DFT results

When a WHfSi(100) slab (Pnma) (6.9 Å thick film) is calculated with PET-MAD-S 1.6 (machine-learned potential), the surface energy is 3.41 J/m2.